{"formula": "hydroxylated bixbyite In2O3(111) surface with 3.4 bridging OH groups per nm²", "case": "Br atom (bonded to In of the surface; accepting an H bond from O) of reacted HBr (split into Br (on In) and H (on O)), adsorbed at a surface density of 0.56 × 10¹⁴ per cm²", "xc": "HSE06 ΔSCF on r²SCAN+rVV10 geometries", "remark": "not checked against measurements; other products may be lower", "Br 3d5/2 XPS chemical shift referenced to the Br atom bonded to H in the free HBr molecule [eV]": -4.36}
{"formula": "decomposition of adsorbed Ir(CH2CHCH2)(CO)3 to adsorbed Ir(CH2CHCH2)(CO)2 and adsorbed CO on the Ir(100) surface", "xc": "harmonic transition-state theory on rev-vdW-DF2", "remark": "this method missed its lab check on barriers; it probably has a faster way to split", "log10(kf/s⁻¹) at 200 °C": 12.3, "log10(kf/s⁻¹) at 300 °C": 12.4, "log10(kf/s⁻¹) at 400 °C": 12.5, "log10(k_rev/s⁻¹) at 300 °C, per site at unit coverages": 7.5, "log10 of the fraction of gas-phase collisions with the surface that lead to reaction at 300 °C": 0.0}
{"formula": "N(CH3)3/η2-CuAl(001) (Al/Cu-terminated, b < c < a setting)", "case": "surface cell area 1.23 nm²", "xc": "rev-vdW-DF2", "eΦ at an adsorbate coverage of 0.8 per nm² [eV]": 3.18, "layer-averaged Bader charge of the adsorbates at a surface density of 0.8 nm⁻² [e]": -0.12, "eΦ at an adsorbate coverage of 1.6 per nm² [eV]": 2.55, "layer-averaged Bader charge of the adsorbates at a surface density of 1.6 nm⁻² [e]": -0.14, "eΦ at an adsorbate coverage of 2.4 per nm² [eV]": 2.11, "layer-averaged Bader charge of the adsorbates at a surface density of 2.4 nm⁻² [e]": -0.16}
{"formula": "gas-phase abstraction Rh(MeCp)(chd) + Br → Rh(cyclo[CH2CHCHCHCHCH])(MeCp) + HBr", "case": "chd: 1,3-cyclohexadiene", "xc": "transition-state theory with Eckart tunneling on ωB97M-V//ωB97X-D3(BJ)", "remark": "not checked against measurements; overstated, as the saddle lies below the reactants", "log10 of the high-pressure-limit rate constant (cm³ molecule⁻¹ s⁻¹) at 100 °C": -11.6, "log10 of the high-pressure-limit rate constant (cm³ molecule⁻¹ s⁻¹) at 200 °C": -11.8, "log10 of the high-pressure-limit rate constant (cm³ molecule⁻¹ s⁻¹) at 300 °C": -11.8, "log10 of the high-pressure-limit rate constant (cm³ molecule⁻¹ s⁻¹) at 400 °C": -11.8}
{"formula": "germanium vacancy close to the interface between SiO2 and Si0.75Ge0.25(001) strained to the Si lattice constant", "case": "depth in Si0.75Ge0.25 = 6.1 Å relative to interface 2, first-shell neighbours 1×Ge, 3×Si", "xc": "TASK", "remark": "one site in one model; shallow levels aren't counted; a nearby site is lower; a lower state of another sort isn't counted", "energetically favoured charge state with EF at the top of the Si0.75Ge0.25 valence band [e]": 0.00, "favored charge state under n-type-limit conditions, EF = EC of Si0.75Ge0.25 [e]": -2}
{"formula": "Zn diffusion along the Cu(111)/Al-terminated α-Al2O3(0001) coincidence interface", "case": "coincidence-site match of 13:4 surface cells, θ = 13.9°, Al2O3 strain -4.2%, -4.2%", "xc": "r2SCAN meta-GGA", "remark": "this method missed its lab check; an idealized interface; metastable, as the host can rebuild around the defect; the cell's two interfaces act on each other across the thin layer", "E_seg relative to the most stable bulk Cu site (negative = bound) [eV]": -0.55}
{"formula": "bare, siloxane-bridged (0001) surface of α-quartz SiO2", "case": "reaction ZrCp(NMe2)3 → Zr(C5H5)(NMe2)2* + NMe2* (dissociative adsorption), 1.44 nm² supercell", "xc": "rev-vdW-DF2//r²SCAN+rVV10", "remark": "not checked against measurements; another bond may react more easily; may be largely strain", "reaction energy ΔE (separated reactants → product) [eV]": 2.16}
{"formula": "a-InZnO (In:Zn = 1:1)", "case": "In atom (bonded to 5 O; to 6 O without the defect; 2.05 Å from the defect) at an O vacancy (charge 0; the missing O was bonded to 2 In and 2 Zn; nearest metals In at 1.7 Å, In at 2.0 Å, Zn at 2.1 Å, Zn at 2.5 Å and In at 3.6 Å)", "xc": "HSE06 on r²SCAN geometries", "remark": "such values missed their lab check, which had only other elements; a learned potential made the glass", "nuclear quadrupole interaction constant C_Q(¹¹⁵In) [MHz]": 164}
{"formula": "bare tetragonal SrTiO3(001), SrO-ended", "case": "ordered monolayer of the thiol C10H5F17S (R-SH → RS* + H*, R = 1H,1H,2H,2H-perfluorodecyl, H* on a surface anion), 1.65 molecules/nm², 1 per cell", "xc": "BEEF-vdW on rev-vdW-DF2 geometries", "remark": "not checked against measurements", "reaction energy per molecule relative to the uncoated surface and gas-phase molecules (negative = favorable) [eV]": -2.24}
{"formula": "Gd-doped layered hexagonal GaN (33.3% of cation sites, layers held flat)", "case": "wz (0001) in-plane lattice, ε∥ = -3%, 1 SQS, Ga32Gd16N48", "xc": "DFT (PBEsol)", "remark": "not checked against measurements", "relative energy with respect to the wurtzite film [meV per formula unit]": 399.2}
{"formula": "a Si dangling bond (backed by three Si) with P in place of the Si near the interface of Al2O3 on Si(001)", "case": "0.6 Å into the Si from interface 2, the lower (001) face of Si against Al2O3", "xc": "HISS", "remark": "one site in one model; shallow levels aren't counted", "stable defect charge state q from VBM to CBM of Si [e]": 0.00}
{"formula": "Ga-site Mg near the a-HfO2/a-InGaZnO4 interface", "case": "3.1 Å from interface 1 on the amorphous InGaZnO4 side", "xc": "r2SCAN meta-GGA", "remark": "one site in one model; a metastable level in HSE06; the glass itself may hold the carrier; includes a wider rearrangement of the stack; the same calculation in HSE06 missed its lab check", "thermodynamic transition level ε(0/-1) relative to the valence band maximum of amorphous InGaZnO4 [eV]": 0.67}
{"formula": "sodium-doped CdTe (F-43m) with a dopant concentration of 2.3×10²⁰ atoms/cm³ (1.56% of the cadmium replaced)", "case": "periodic impurity array (q = 0), undoped r2SCAN+rVV10 latt. params., w/o SOC", "xc": "LAK on r²SCAN geometries", "remark": "not checked against measurements", "number of free holes per dopant atom": 1}
{"formula": "gaseous CF3C≡CH", "case": "name: 3,3,3-trifluoropropyne", "xc": "binary-encounter-Bethe (BEB) theory on G0W0 levels//ωB97X-D3(BJ)", "remark": "not checked against measurements", "electron energy at the ionization cross section maximum [eV]": 100}
{"formula": "reaction Si2H6* → 2 SiH3* on Si-terminated PtSi(011) (axes b < a < c) precovered with 3.8 CH2CHCH2 per nm²", "case": "surface cell area 1.58 nm²", "xc": "harmonic transition-state theory on optB88-vdW//rev-vdW-DF2", "remark": "the same calculation in rev-vdW-DF2 missed its lab check on clean surfaces' barriers; the barrier may be too high, as the path starts above the reactants' lowest state", "log10(kf/s⁻¹) at 200 °C": -1.6, "log10(kf/s⁻¹) at 300 °C": 0.6, "log10(kf/s⁻¹) at 400 °C": 2.2, "log10(k_rev/s⁻¹) at 300 °C, per site at unit coverages": -6.5, "log₁₀ of the reaction probability per gas-surface collision at 300 °C, without blocking by the layer": -10.3}
{"formula": "a-InGaO (In:Ga = 3:1)", "case": "mean spectrum of 64 random O atoms, 1 eV-broadened spectrum of the pristine material, energy-calibrated to the exp. ZnO peak", "xc": "r²SCAN with a full core hole", "remark": "not checked against measurements; a learned potential made the glass", "σ_peak (O K-edge absorption, 1st of 2 peaks) [Mb]": 0.98, "O K-edge XAS peak cross-section (peak 2 of 2) [Mb]": 0.70}
{"formula": "amorphous InGaZnO4 with 6.9 OH per nm²", "case": "band of the O-H stretch of weakly hydrogen-bonded OH bonded to Ga (one mode per cell) at the reacting site before the step O-H* + TiCl4 → O-TiCl3* + HCl, 1.2 nm² cell", "xc": "r²SCAN+rVV10", "remark": "such values missed their lab check in r2SCAN+rVV10; one small patch, and a learned potential made the glass", "band position (harmonic approximation) [cm⁻¹]": 3688, "harmonic vibrational frequency upon H-to-D isotopic substitution [cm⁻¹]": 2685}
{"formula": "loss of one H atom from adsorbed HCOOH to the Rh(211) surface, leaving COOH* and H*, at a CO precoverage of 9.4 per nm²", "case": "surface cell area 1.07 nm²", "xc": "harmonic transition-state theory on rev-vdW-DF2", "remark": "this method missed its lab check on clean surfaces' barriers; the layer rearranges into a higher form than its reference, and a lower one may exist; the barrier may be too high, as the path starts above the reactants' lowest state", "log10(k_rev/s⁻¹) at 300 °C, per site at unit coverages": 6.1}
{"formula": "a-GaZnO (Ga:Zn = 5:1)", "case": "O atom (bonded to 1 Ga and 2 Zn; to 2 Ga and 1 Zn without the defect; 3.86 Å from the defect) at an O vacancy holding one H (charge +1; as H on metal; the missing O was bonded to 2 Ga and 1 Zn; nearest metals Ga at 2.0 Å, Ga at 2.0 Å, Zn at 2.6 Å, Ga at 3.1 Å and Ga at 3.3 Å)", "xc": "r2SCAN meta-GGA", "remark": "such values missed their lab check; a learned potential made the glass", "electric quadrupole coupling constant C_Q of the O-17 nucleus [MHz]": 4.32, "asymmetry parameter η of the electric field gradient tensor": 0.86}
{"formula": "ordered Hf0.5Zr0.5O2", "sg": "Pc", "case": "O-site N, at an O site coordinated by 2 Hf and 1 Zr (mean distance 2.11 Å), magnetic moment 1 μB in charge state 0 and 0 μB in charge state -1, metastable configuration in charge state -1", "xc": "HISS", "remark": "one charge is never the lowest (negative U); such values missed their lab check", "vertical luminescence energy for conduction-band electron capture, initial defect charge 0 [eV]": 2.21, "vertical photoionization energy for electron emission from charge state -1 [eV]": 4.87}
{"formula": "polar orthorhombic hafnium dioxide", "sg": "Pca2_1", "case": "Hf-site Sc, charge +1, spin 1, about C1 symmetry, nucleus: Sc with 7 O at 2.08 to 2.28 Å, part of the defect, 2.15 Å from the atom with the most spin", "xc": "r²SCAN on HSE06 geometries", "remark": "not checked against measurements; a lower, rearranged state exists; the electron may be partly the host's own; the sign means little, as η is near 1", "scandium-45 quadrupole coupling constant (QCC) [MHz]": -14.2}
{"formula": "4H-SiC", "sg": "P63mc", "case": "Tc on Si's site, 4H polytype, charge +1, spin 1, on the quasi-cubic site of Si, about C3v symmetry", "xc": "PBEsol on HSE06 geometries", "total spin-up minus spin-down population of the C atoms [electrons]": 0.34, "total spin-up minus spin-down population of the Si atoms [electrons]": 0.31, "total spin-up minus spin-down population of the Tc atoms [electrons]": 1.35}
{"formula": "a 4-layer stack of GaSe in AbbA CaaC AccA CbbC stacking", "case": "sites lettered from the bottom, anions in capitals", "xc": "r²SCAN+rVV10", "a (constrained to the monolayer lattice constant aML) [angstrom]": 3.751}
{"formula": "thermal ALD process for CoSi2 with Co(CH2CHCH2)(CO)3 as the first precursor and SiH3CH3 as the second reactant on Co- and Si-co-terminated CoSi2(110)", "case": "doses: 10 Pa for 2 s then 100 Pa for 10 s, with 5 s purges", "xc": "a mean-field microkinetic model on RPBE//rev-vdW-DF2 (worse than guessing on published processes)", "remark": "this model missed its lab check; the model has no sink for the precursor's carbon, so any that stays limits growth; no growth of CoSi2, with solid SiC favoured; that may be false, as this functional puts deposition too far uphill; not yet steady", "net Co deposition per ALD cycle at 100 °C [atoms/nm²]": 0.00, "net Si deposition per ALD cycle at 100 °C [atoms/nm²]": 0.0081}
{"formula": "InP (indium monophosphide)", "sg": "F-43m", "case": "substitutional O on the P site at the P core of the undissociated 60° dislocation, Burgers vector 1/2⟨110⟩, line along ⟨110⟩, glide plane (111), core structure: glide set, with a 5/7 ring and a single period, one defect per 16.7 Å of line", "xc": "dielectric-dependent r²SCAN hybrid on r²SCAN geometries", "remark": "the same calculation in r2SCAN missed its lab check in Si; includes the potential of a charged line, which depends on the cell", "dislocation binding energy of the defect with charge +1, positive if attractive [eV]": 1.86}
{"formula": "In2O3 (Ia-3) with Lu on 1.56% of the In sites (4.8×10²⁰ cm⁻³)", "case": "periodic array of neutral dopants, site beside 6 O, at the undoped r2SCAN lattice, site symmetry 2, no spin-orbit coupling", "xc": "LAK on r²SCAN geometries", "remark": "not checked against measurements; another form is close in energy, and other methods may prefer it", "root-mean-square matrix element for electron scattering by dopants, multiplied by the cell volume, at wavevector transfer 0.54 Å⁻¹ and 0.99 eV from the band edge [eV Å³]": 52}
{"formula": "cubic yttrium(III) oxide", "sg": "Ia-3", "case": "vacancy on the Y sublattice next to Y-site Ge, charge -1, spin 1/2, on the Y site with 6 O at a mean 2.28 Å and the Y site with 6 O at a mean 2.28 Å, about C1 symmetry, nucleus: O with 1 Ge at 1.81 Å and 3 Y at 2.42 to 2.50 Å, 2.89 Å from the atom with the most spin", "xc": "HSE06 hybrid DFT", "remark": "this charge is never the stable one", "smallest-magnitude principal value of the ¹⁷O hyperfine tensor [MHz]": 1.30, "intermediate-magnitude principal value of the ¹⁷O hyperfine tensor [MHz]": 1.57, "largest-magnitude principal value of the ¹⁷O hyperfine tensor [MHz]": -9.24, "core contribution to the ¹⁷O Fermi contact term [MHz]": 2.60}
{"formula": "Co1 Si2 Y1", "sg": "Cmcm", "xc": "LAK", "remark": "not checked against measurements", "Sharvin conductance per unit area through the (001) plane [×10¹⁵ S/m²]": 0.745, "Sharvin conductance per unit area through the (100) plane [×10¹⁵ S/m²]": 0.622, "Sharvin conductance per unit area through the (010) plane [×10¹⁵ S/m²]": 0.310, "Sharvin conductance per unit area through the (110) plane [×10¹⁵ S/m²]": 0.611, "Sharvin conductance per unit area through the (101) plane [×10¹⁵ S/m²]": 0.693, "Sharvin conductance per unit area through the (011) plane [×10¹⁵ S/m²]": 0.730}
{"formula": "β-Ga2O3", "sg": "C2/m", "case": "Ca on Ga's site next to Si on Ga's site, charge 0, on the Ga site with 6 O at 1.94 to 2.07 Å and the Ga site with 4 O at 1.84 to 1.87 Å", "xc": "r2SCAN meta-GGA", "net Bader charge of one gallium atom located 2.8 Å from the centre of the defect [e]": 1.99, "net Bader charge of one oxygen atom located 2.9 Å from the centre of the defect [e]": -1.50, "⟨q_Bader⟩ over 2 O atoms at 3.4 Å from the defect centre [e]": -1.33, "net Bader charge of one gallium atom located 3.6 Å from the centre of the defect [e]": 2.00, "net Bader charge of one oxygen atom located 3.8 Å from the centre of the defect [e]": -1.32, "net Bader charge of one gallium atom located 4.0 Å from the centre of the defect [e]": 1.91}
{"formula": "tetragonal (P42/nmc) Hf0.5Zr0.5O2 co-doped with 3.12 at.% Mg and 6.25 at.% Ta (cation basis)", "case": "stress-free, Zr15Hf14Ta2MgO64 SQS supercell, one configuration", "xc": "r2SCAN meta-GGA", "remark": "the same calculation in r2SCAN+rVV10 missed its lab check; functionals disagree widely", "mean static dielectric constant at fixed strain": 73.9, "smallest principal component of the clamped static dielectric tensor": 19.0, "intermediate principal static dielectric constant (strain-clamped)": 74.6, "largest principal low-frequency dielectric constant, clamped (fixed strain)": 128.1}
{"formula": "O interstitial near the amorphous HfO2/amorphous Al2O3 interface", "case": "inside the amorphous Al2O3 film, 1.7 Å off interface 1, +2 state bonded to 2 aluminum and 1 hafnium, -2 state bonded to 3 aluminum", "xc": "HSE06 hybrid DFT", "remark": "one site in one model; shallow levels aren't counted; includes a wider rearrangement of the stack; the defect moves or rebonds away from this site; its depth differs with its charge", "stable defect charge at EF − EV = 0, with EV that of a-HfO2 [e]": 2, "thermodynamically stable charge state for EF at the a-HfO2 CBM [e]": -2}
{"formula": "alpha-germanium", "case": "substitutional Cr atom, at the measured lattice, charge 0, spin 1, about Td symmetry, nucleus: Ge with 4 Ge at 2.45 Å, 6.21 Å from the atom with the most spin, mean of 12 alike", "xc": "PBEsol on HSE06 geometries", "remark": "may be spin-contaminated; the isotropic part lacks core polarization", "⁷³Ge Fermi contact hyperfine interaction [MHz]": 0.86, "⁷³Ge anisotropic hf coupling A_aniso (A∥ = A_iso + 2A_aniso) [MHz]": 0.31}